Computed values

Compound; Symmetry; Case; Theory; Remark; Result; lab value
chalcopyrite BeSiAs2; I-42d; S substituting for As, 1 in 16; HSE06; doubtful; "net spin magnetic moment per cell 0.000 μ_B; largest single-site spin moment (m_max) 0.000 μ_B"; -
AgTeSe2; I4/mmm; -; PBE; -; "crystallographic density Dx 6.814 g/cm³; mean distance to the closest neighbouring atom 2.830 Å; lattice parameter a 5.820 Å; cell length c 5.660 Å; average distance d_avg from Te to the 6 nearest atoms 2.884 Å; average distance d_avg from Se to the 6 nearest atoms 2.884 Å"; -
NiNbO4; P2/c; (001) surface, 9.9 Å film; PBEsol; -; electron affinity χ 6.7 eV; -
fcc Cu; -; -; PBEsol; -; "lattice parameter a 3.577 Å; crystallographic density Dx 9.223 g/cm³; mean distance to the closest neighbouring atom 2.529 Å; shortest interatomic distance d_min 2.529 Å"; a = 3.607 Å (face-centered cubic, 293 K, printed as angstrom, possibly old kX scale), density 8.93 g/cm³ (wire)
monoclinic NiPS3; C2/m, No. 12; isolated sheet, number of layers: 2; r²SCAN; not the ground state; electron affinity χ 4.9 eV; -
orthorhombic CLi; Immm, No. 71; (010) slab, d_slab = 21.7 Å; PBEsol+D3; -; computed band-gap energy 2.6 eV; -
tetragonal Al4Co3Ru; P4/mmm, No. 123; neutral Co_Al defect (14-fold site), simulation box of 32 atoms; PBEsol; -; "near-Fermi-level density of states (DOS, window half-width ≈ 0.4 eV) 0.606 states/eV per atom; spin polarization near EF -7.73 %"; -
trigonal MnPdTe2; P-3m1, No. 164; (10-10) slab, d_slab = 3.6 Å; PBEsol; -; "mean distance to the closest neighbouring atom 2.740 Å; film thickness t from the outermost nuclear positions 2.265 Å; shortest interatomic distance d_min 2.719 Å"; -